Calculated properties

[r2SCAN with half a core hole] amorphous oxide of Ga and Zn in the atomic ratio 1:1, O atom (neighbours Ga at 1.93 Å (which has 5 O), Ga at 1.95 Å (4 O), Zn at 2.01 Å (4 O), Zn at 2.22 Å (4 O); 2.64 Å from the defect) at an O vacancy (charge 0; the missing O was bonded to 1 Ga and 3 Zn; nearest metals Zn at 1.4 Å, Zn at 1.8 Å, Zn at 2.1 Å, Ga at 2.2 Å and Ga at 3.5 Å) (remark: such values missed their lab check; a learned potential made the glass): shift of the onset of the O K-edge absorption (relative to the same atom without the defect) = -0.36 eV, shift of the centroid of the O K-edge absorption (relative to the same atom without the defect) = -0.21 eV
[r2SCAN with half a core hole] amorphous oxide of In and Ga in the atomic ratio 2:1, O atom (neighbours Ga at 1.91 Å (which has 4 O), In at 2.12 Å (5 O), In at 2.21 Å (5 O), In at 2.31 Å (6 O); 2.32 Å from the defect) at an O vacancy (charge 0; the missing O was bonded to 4 In; nearest metals In at 1.7 Å, In at 1.9 Å, In at 2.3 Å, In at 2.4 Å and Ga at 3.5 Å) (remark: such values missed their lab check; a learned potential made the glass; it may ionize in a larger cell): shift of the onset of the O K-edge absorption (relative to the same atom without the defect) = -0.89 eV, shift of the centroid of the O K-edge absorption (relative to the same atom without the defect) = -0.30 eV
[r2SCAN with a full core hole] amorphous In-Ga oxide (In:Ga = 1:2), O atom (neighbours Ga at 1.85 Å (which has 4 O), Ga at 1.90 Å (3 O), Ga at 1.93 Å (4 O); 2.2 Å from the defect) at an O vacancy (charge 0; the missing O was bonded to 4 Ga; nearest metals Ga at 1.8 Å, Ga at 2.1 Å, Ga at 2.3 Å, Ga at 2.3 Å and Ga at 3.2 Å) (remark: such values missed their lab check; a learned potential made the glass): shift of the onset of the O K-edge absorption (relative to the same atom without the defect) = 0.08 eV, shift of the centroid of the O K-edge absorption (relative to the same atom without the defect) = -0.12 eV
[r2SCAN with half a core hole] amorphous In-Ga-Zn oxide (In:Ga:Zn = 1:1:2), O atom (of a hydroxyl; neighbours Zn at 2.10 Å (which has 4 O), In at 2.18 Å (6 O), In at 2.35 Å (5 O); H at 0.996 Å; 1.0 Å from the defect) at interstitial H (charge +1; as a hydroxyl; nearest metals Zn at 2.2 Å, Zn at 2.5 Å, In at 2.6 Å, In at 2.8 Å and In at 2.8 Å) (remark: such values missed their lab check; a learned potential made the glass): shift of the onset of the O K-edge absorption (relative to the same atom without the defect) = 1.78 eV, shift of the centroid of the O K-edge absorption (relative to the same atom without the defect) = 1.22 eV